At the LAK with a full core hole on r2SCAN geometries level, an O atom (neighbours Ga at 1.92 Å (which has 4 O), Ga at 2.15 Å (5 O), In at 2.17 Å (5 O), In at 2.26 Å (6 O)) in amorphous indium gallium zinc oxide with an atomic ratio of In:Ga:Zn = 2:3:1 (pristine structure from quench run 7, 1 eV line broadening, absolute energy scale set by the measured peak of ZnO) (remark: such values missed their lab check; a learned potential made the glass) shows an onset of the O K-edge absorption (where the cross-section reaches 0.25 Mb) of 532.02 eV, a centroid of the O K-edge absorption (over 528 to 548 eV) of 538.59 eV, a peak energy of the O K-edge absorption (1st of 4 peaks) of 533.5 eV, a peak energy of the O K-edge absorption (2nd of 4 peaks) of 537.8 eV, a peak energy of the O K-edge absorption (3rd of 4 peaks) of 541.8 eV and a peak energy of the O K-edge absorption (4th of 4 peaks) of 546.4 eV. According to r2SCAN with a full core hole, an O atom (neighbours Ga at 1.91 Å (which has 4 O), Zn at 2.03 Å (4 O), Ga at 2.13 Å (5 O), Ga at 2.21 Å (5 O); 3.1 Å from the defect) at an O vacancy (charge +2; the missing O was bonded to 2 Ga and 1 Zn; nearest metals Zn at 2.2 Å, Ga at 2.4 Å, Ga at 2.9 Å, Zn at 3.3 Å and Ga at 3.3 Å) in a-GaZnO (Ga:Zn = 5:1) (broadening = 1 eV, energy calibrated to expt. ZnO peak) (remark: such values missed their lab check; a learned potential made the glass; includes a lasting rearrangement of the glass) has an onset of the O K-edge absorption (where the cross-section reaches 0.25 Mb) of 532.59 eV, a centroid of the O K-edge absorption (over 528 to 548 eV) of 538.37 eV, a peak energy of the O K-edge absorption (1st of 3 peaks) of 534.1 eV, a peak energy of the O K-edge absorption (2nd of 3 peaks) of 538.9 eV and a peak energy of the O K-edge absorption (3rd of 3 peaks) of 541.0 eV. At the r2SCAN with a full core hole level, an O atom (neighbours Ga at 1.93 Å (which has 5 O), Zn at 2.09 Å (4 O), Zn at 2.09 Å (4 O), In at 2.17 Å (6 O)) in InGaZnO4 in a low-density amorphous state at 4.75 g/cm³ (pristine structure from quench run 7, 1 eV line broadening, absolute energy scale set by the measured peak of ZnO) (remark: such values missed their lab check; a learned potential made the glass) shows an onset of the O K-edge absorption (where the cross-section reaches 0.25 Mb) of 531.98 eV, a centroid of the O K-edge absorption (over 528 to 548 eV) of 538.63 eV, a peak energy of the O K-edge absorption (1st of 3 peaks) of 534.9 eV, a peak energy of the O K-edge absorption (2nd of 3 peaks) of 538.5 eV and a peak energy of the O K-edge absorption (3rd of 3 peaks) of 542.9 eV. At the r2SCAN with a full core hole level, an O atom (of a hydroxyl; neighbours Ga at 2.04 Å (which has 5 O), In at 2.22 Å (6 O), In at 2.41 Å (6 O); H at 0.972 Å; 0.97 Å from the defect) at interstitial H (charge +1; as a hydroxyl; nearest metals Ga at 2.5 Å, In at 2.6 Å, In at 2.8 Å, In at 3.1 Å and In at 3.3 Å) in amorphous indium gallium zinc oxide with an atomic ratio of In:Ga:Zn = 3:2:1 (broadening = 1 eV, energy calibrated to expt. ZnO peak) (remark: such values missed their lab check; a learned potential made the glass) shows an onset of the O K-edge absorption (where the cross-section reaches 0.25 Mb) of 533.58 eV, a centroid of the O K-edge absorption (over 528 to 548 eV) of 539.26 eV, a peak energy of the O K-edge absorption (1st of 3 peaks) of 535.5 eV, a peak energy of the O K-edge absorption (2nd of 3 peaks) of 539.4 eV and a peak energy of the O K-edge absorption (3rd of 3 peaks) of 541.6 eV. At the r2SCAN with half a core hole level, an O atom (neighbours Zn at 1.95 Å (which has 4 O), In at 2.06 Å (6 O), In at 2.08 Å (5 O)) in amorphous indium gallium zinc oxide with an atomic ratio of In:Ga:Zn = 3:1:2 (pristine structure from quench run 7, 1 eV line broadening, absolute energy scale set by the measured peak of ZnO) (remark: such values missed their lab check; a learned potential made the glass) shows an onset of the O K-edge absorption (where the cross-section reaches 0.25 Mb) of 531.05 eV, a centroid of the O K-edge absorption (over 528 to 548 eV) of 538.64 eV, a peak energy of the O K-edge absorption (1st of 4 peaks) of 533.0 eV, a peak energy of the O K-edge absorption (2nd of 4 peaks) of 534.5 eV, a peak energy of the O K-edge absorption (3rd of 4 peaks) of 537.7 eV and a peak energy of the O K-edge absorption (4th of 4 peaks) of 540.4 eV. At the LAK with a full core hole on r2SCAN geometries level, the mean spectrum of 8 random O atoms in amorphous In-Ga-Zn oxide (In:Ga:Zn = 10:1:1) (defect-free, quenched sample 5, 1 eV broadening, energy scale calibrated to ZnO's measured peak) (remark: such values missed their lab check; a learned potential made the glass) shows an onset of the O K-edge absorption (where the cross-section reaches 0.25 Mb) of 531.53 eV, a centroid of the O K-edge absorption (over 528 to 548 eV) of 538.26 eV, a peak energy of the O K-edge absorption (1st of 2 peaks) of 533.5 eV and a peak energy of the O K-edge absorption (2nd of 2 peaks) of 537.2 eV. According to LAK with a full core hole on r2SCAN geometries, an O atom (neighbours Ga at 1.83 Å (which has 5 O), Zn at 1.84 Å (4 O), Zn at 1.97 Å (4 O)) in amorphous Ga-Zn oxide (Ga:Zn = 2:1) (defect-free, quenched sample 8, rearranged to a lower form, 1 eV broadening, energy scale calibrated to ZnO's measured peak) (remark: such values missed their lab check; a learned potential made the glass) has an onset of the O K-edge absorption (where the cross-section reaches 0.25 Mb) of 531.94 eV, a centroid of the O K-edge absorption (over 528 to 548 eV) of 538.84 eV, a peak energy of the O K-edge absorption (1st of 3 peaks) of 535.9 eV, a peak energy of the O K-edge absorption (2nd of 3 peaks) of 540.8 eV and a peak energy of the O K-edge absorption (3rd of 3 peaks) of 544.7 eV. At the LAK with a full core hole on r2SCAN geometries level, an O atom (neighbours In at 2.07 Å (which has 5 O), In at 2.08 Å (5 O), In at 2.24 Å (6 O)) in a-InGaO (In:Ga = 2:1) (pristine structure from quench run 5, 1 eV line broadening, absolute energy scale set by the measured peak of ZnO) (remark: such values missed their lab check; a learned potential made the glass) shows an onset of the O K-edge absorption (where the cross-section reaches 0.25 Mb) of 530.64 eV, a centroid of the O K-edge absorption (over 528 to 548 eV) of 538.23 eV, a peak energy of the O K-edge absorption (1st of 3 peaks) of 532.7 eV, a peak energy of the O K-edge absorption (2nd of 3 peaks) of 537.1 eV and a peak energy of the O K-edge absorption (3rd of 3 peaks) of 539.8 eV. According to r2SCAN with half a core hole, an O atom (neighbours Zn at 1.98 Å (which has 4 O), In at 2.15 Å (5 O), In at 2.16 Å (5 O), Zn at 2.20 Å (5 O)) in a-InZnO (In:Zn = 1:1) (pristine structure from quench run 6, 1 eV line broadening, absolute energy scale set by the measured peak of ZnO) (remark: such values missed their lab check; a learned potential made the glass) has an onset of the O K-edge absorption (where the cross-section reaches 0.25 Mb) of 530.96 eV, a centroid of the O K-edge absorption (over 528 to 548 eV) of 538.46 eV, a peak energy of the O K-edge absorption (1st of 3 peaks) of 534.2 eV, a peak energy of the O K-edge absorption (2nd of 3 peaks) of 537.6 eV and a peak energy of the O K-edge absorption (3rd of 3 peaks) of 545.8 eV. According to LAK with a full core hole on r2SCAN geometries, an O atom (neighbours Ga at 1.86 Å (which has 4 O), Ga at 1.87 Å (4 O), In at 2.29 Å (5 O)) in a-InGaO (In:Ga = 1:2) (pristine structure from quench run 5, 1 eV line broadening, absolute energy scale set by the measured peak of ZnO) (remark: such values missed their lab check; a learned potential made the glass) has an onset of the O K-edge absorption (where the cross-section reaches 0.25 Mb) of 531.95 eV, a centroid of the O K-edge absorption (over 528 to 548 eV) of 538.53 eV, a peak energy of the O K-edge absorption (1st of 3 peaks) of 533.5 eV, a peak energy of the O K-edge absorption (2nd of 3 peaks) of 537.1 eV and a peak energy of the O K-edge absorption (3rd of 3 peaks) of 540.1 eV. According to r2SCAN with a full core hole, an O atom (neighbours Ga at 1.86 Å (which has 5 O), Ga at 1.90 Å (5 O), Zn at 2.02 Å (5 O)) in amorphous indium gallium zinc oxide with an atomic ratio of In:Ga:Zn = 2:2:1 (pristine structure from quench run 5, 1 eV line broadening, absolute energy scale set by the measured peak of ZnO) (remark: such values missed their lab check; a learned potential made the glass) has an onset of the O K-edge absorption (where the cross-section reaches 0.25 Mb) of 532.29 eV, a centroid of the O K-edge absorption (over 528 to 548 eV) of 539.04 eV, a peak energy of the O K-edge absorption (1st of 4 peaks) of 534.7 eV, a peak energy of the O K-edge absorption (2nd of 4 peaks) of 537.6 eV, a peak energy of the O K-edge absorption (3rd of 4 peaks) of 541.7 eV and a peak energy of the O K-edge absorption (4th of 4 peaks) of 546.0 eV. According to r2SCAN with half a core hole, an O atom (neighbours In at 2.08 Å (which has 6 O), In at 2.09 Å (5 O), Zn at 2.15 Å (5 O), Zn at 2.36 Å (5 O)) in amorphous In-Zn oxide (In:Zn = 5:1) (defect-free, quenched sample 3, 1 eV broadening, energy scale calibrated to ZnO's measured peak) (remark: such values missed their lab check; a learned potential made the glass) has an onset of the O K-edge absorption (where the cross-section reaches 0.25 Mb) of 531.13 eV, a centroid of the O K-edge absorption (over 528 to 548 eV) of 538.33 eV, a peak energy of the O K-edge absorption (1st of 2 peaks) of 536.7 eV and a peak energy of the O K-edge absorption (2nd of 2 peaks) of 545.7 eV.